Computed values

We ran GGA-PBE on Na2 O1 (Fm-3m, No. 225) (ε_[111] = +2.4%, uniaxial) and found that its ΔE vs. the undeformed cell is 1.417 meV per atom and its stress along the uniaxial loading direction (positive for tension) is 1.343 GPa.
When Bi5 Sb1 Se4 Te5 (Cm, No. 8) (ε_biax = +2.4% in the (001) plane) is calculated with GFN1-xTB (tight binding), the ΔE vs. the undeformed cell is 5.985 meV per atom and the mean in-plane stress (negative in compression) is 1.393 GPa.
When Ba3 O9 Ti2 Zr1 (Pmm2, No. 25) (ε_[010] = -0.8%, uniaxial) is calculated with GGA-PBEsol, the ΔE vs. the undeformed cell is 0.728 meV per atom and the stress along the uniaxial loading direction (positive for tension) is -2.024 GPa.
We ran SevenNet-0 (machine-learned potential) on ordered Ba0.5Sr0.5RuO3 (Fm-3m, No. 225) (ε_biax = -0.5% in the (111) plane) and found that its ΔE vs. the undeformed cell is 0.494 meV per atom and its mean in-plane stress (negative in compression) is -1.219 GPa.
We ran PET-OMat-S (machine-learned potential) on ordered Ge0.7Si0.3 (R3m, No. 160) (uniaxial ε_[0001] = +4.5%, ε⊥ = 0) and found that its ΔE vs. the undeformed cell is 19.21 meV per atom and its stress along the uniaxial loading direction (positive for tension) is 5.759 GPa.
We ran r²SCAN on ordered Si2.5Ge0.5C2 (Imm2, No. 44) (ε_biax = -1.5% in the (001) plane) (remark: doubtful) and found that its ΔE vs. the undeformed cell is 6.061 meV per atom.
We ran PET-OMat-S (machine-learned potential) on Co1 Cu1 (C2/m, No. 12) (under +3.38% shear between [001] and [010]) and found that its ΔE vs. the undeformed cell is 2.383 meV per atom and its tangential stress is 1.979 GPa.
We ran MACE-MPA-0+D3(BJ) (machine-learned potential) on ordered Mg0.25Cd0.5Zn0.25Te (Cm, No. 8) (under +3% shear between [100] and [010]) and found that its ΔE vs. the undeformed cell is 0.769 meV per atom and its tangential stress is 0.252 GPa.
When Cr1 Ge3 La1 (P6_3/mmc, No. 194) (ε_biax = -3% in the (10-10) plane) is calculated with PET-OMat-S (machine-learned potential), the ΔE vs. the undeformed cell is 21.99 meV per atom and the mean in-plane stress (negative in compression) is -6.540 GPa.
When Al1 In1 O3 (R32, No. 155) (ε_biax = -2% in the (10-10) plane) is calculated with GGA-PBEsol, the ΔE vs. the undeformed cell is 9.220 meV per atom and the mean in-plane stress (negative in compression) is -6.773 GPa.
When rhombohedral BiAlO3 (R3c, No. 161) (under +3.6% shear between [0001] and [1-100]) is calculated with PET-OMAD-S (machine-learned potential), the ΔE vs. the undeformed cell is 2.952 meV per atom and the tangential stress is 2.331 GPa.
When Tl5Bi3 (I4/mcm) (+1.5% uniaxial strain along [100], other dimensions held) is calculated with CHGNet 0.3.0 (machine-learned potential), the ΔE vs. the undeformed cell is 0.460 meV per atom and the stress along the uniaxial loading direction (positive for tension) is 0.265 GPa.
When a nanosheet of Sb2 Se1 Te2 (in-plane εxx = εyy = -0.5%) is calculated with GGA-PBEsol, the ΔE vs. the undeformed cell is 0.578 meV per atom and the mean normal membrane stress (tension positive) is -0.431 N/m.
We ran MACE-MPA-0 (machine-learned potential) on ordered In0.5Ga0.5P0.75As0.25 (R3m, No. 160) (uniaxial ε_[0001] = +3%, ε⊥ = 0) and found that its ΔE vs. the undeformed cell is 8.115 meV per atom and its stress along the uniaxial loading direction (positive for tension) is 3.474 GPa.
When Al1 Ga1 O3 (R-3, No. 148) (ε_biax = +0.8% in the (0001) plane) is calculated with PET-MAD-S 1.6+D3(BJ) (machine-learned potential), the ΔE vs. the undeformed cell is 1.876 meV per atom and the mean in-plane stress (negative in compression) is 4.132 GPa.
We ran GGA-PBEsol on TiWO5 (Pmn21) (+1.2% shear strain between [100] and [001]) and found that its ΔE vs. the undeformed cell is 0.108 meV per atom and its tangential stress is 0.222 GPa.